TmN (space group Fm3̄m, cubic) by PW91 -> computed electronic band gap 0.0 eV
TaVO₄ (space group P4̄2₁m, tetragonal), ferromagnetically ordered by DFT-PBEsol -> computed electronic band gap 0.0 eV
CuIn4GaS8 (space group F-43m), +2% biaxial strain in the (111) plane by rev-vdW-DF2 -> computed electronic band gap 0.0 eV
Pd₂Ni₆Ge₇Si (space group Pm, monoclinic), under biaxial strain of +1% in the (001) plane by rSCAN -> computed electronic band gap 0.0 eV
InGa₃Se₂S₂ (space group P3m1, trigonal) by PBEsol+D3(BJ) -> computed electronic band gap 0.8 eV
Pr₂MnTiO₆ (space group Fm3̄m, cubic) by DFT-r2SCAN (remark: not the ground state) -> computed electronic band gap 0.0 eV
CdBiS₂Cl (space group Pnma, orthorhombic), biaxially strained by -3% in the (100) plane, cell otherwise fixed by GLLB-SC -> computed electronic band gap 3.7 eV
GaAsP₂, nanosheet, uniaxially strained by +1.5% along a shortest lattice vector by WC -> computed electronic band gap 0.3 eV